Simulation summary

Co3S4 [P-3m1] was studied in r2SCAN, where its net moment equals 0.00 μB/atom. CuRb2Sb2Y [P-4m2, No. 115] was studied in r2SCAN, where its net moment equals 0.00 μB/atom. AlLiO6Si2 [Ibam, No. 72] was studied in r2SCAN, where its net moment equals 0.00 μB/atom. BBe4Rh [R3m, No. 160] was studied in PBE, where its net moment equals 0.00 μB/atom. Within r²SCAN+rVV10, zinc telluride (ZnTe) [P42/mnm, No. 136] is found to have a net moment of 0.00 μB/atom. CrNiP8 [P-31c, No. 163] was studied in PBE, where its net moment equals 0.00 μB/atom. Within r²SCAN+rVV10, FeKMnP2 [P42/mmc, No. 131] is found to have a net moment of 0.00 μB/atom. SrAg2SiSe4 [I-42m] was studied in HSE06, where its net moment equals 0.00 μB/atom.